{"compound": "Cs2K2Mg4SbAs3", "space_group": "I4mm, #107", "method": "HSE", "calculated band gap [eV]": 1.59}
{"compound": "SrNiSi2", "space_group": "R-3m, #166", "method": "r2SCAN+rVV10", "volume [Å³ per atom]": 18.8}
{"compound": "Fe2AuC", "space_group": "C2/m", "method": "HSE12", "remark": "doubtful", "volume [Å³ per atom]": 12.7}
{"compound": "Li4SrSb2", "space_group": "R-3m", "method": "GGA-PBEsol", "volume [Å³ per atom]": 22.5}
{"compound": "AlCu", "space_group": "Cmcm, #63", "system": "fixed SnCu cell", "method": "r²SCAN", "density of states within about 0.2 eV of the Fermi level [states/eV per atom]": 0.421, "mean Fermi velocity [10⁵ m/s]": 10.22, "Drude plasma energy (mean over directions) [eV]": 9.032, "resistivity times mean free path, ρλ (mean over directions) [10⁻¹⁶ Ω m²]": 7.172}
{"compound": "Si2Ge3C", "space_group": "Imm2, #44", "system": "biaxially strained by -0.5% in the (001) plane", "method": "r²SCAN", "volume [Å³ per atom]": 17.8}
{"compound": "LiNi", "space_group": "R-3m, #166", "method": "MS0", "volume [Å³ per atom]": 12.2}
{"compound": "Li2SiO3", "space_group": "Cmc2_1, #36", "method": "r²SCAN", "mean lattice thermal conductivity at 300 K [W/(m K)]": 11.95, "mean lattice thermal conductivity at 300 K with a single isotope of each element [W/(m K)]": 12.08}
{"compound": "ZrTiSe6", "space_group": "Pm, #6", "method": "rVV10", "formation energy [eV per atom]": -0.90}
{"compound": "TaMo3S4Se4", "space_group": "P3m1", "method": "rVV10", "lowest optical phonon at the zone centre (negative if imaginary) [cm⁻¹]": 15.71}
{"compound": "Sn3Pb3S2Se4", "space_group": "C2, #5", "method": "SOGGA", "formation energy [eV per atom]": -0.48}
{"compound": "VTa2N3", "space_group": "R32, #155", "method": "GGA-PBEsol", "remark": "without LO-TO splitting", "highest zone-center phonon frequency [cm⁻¹]": 640}